First-principles data

LDA predicts that TiO2(B) [C2/m] (+2.25% shear strain between [001] and [010]) has a ΔE vs. the undeformed cell of 1.070 meV/atom and a shear stress of 1.324 GPa.
MACE-MPA-0 (machine-learned potential) gives monoclinic LiCdInSe₃ (lithium cadmium indium selenide) [Cm] (+1.2% biaxial strain in the (001) plane) a ΔE vs. the undeformed cell of 1.235 meV/atom and an average in-plane stress (tensile positive) of 0.586 GPa.